Simulation summary

r²SCAN run on Ir5Ge7 (I4mm) finished: atomic volume = 16.5 Å³/atom
r²SCAN run on BaGaSn₃ (I4mm) finished: atomic volume = 29.6 Å³/atom
r²SCAN run on Ta3Fe20B6 (Fm-3m) finished: atomic volume = 10.7 Å³/atom
r²SCAN run on MgRu₂Sb₂ (I4/mmm) finished: atomic volume = 20.9 Å³/atom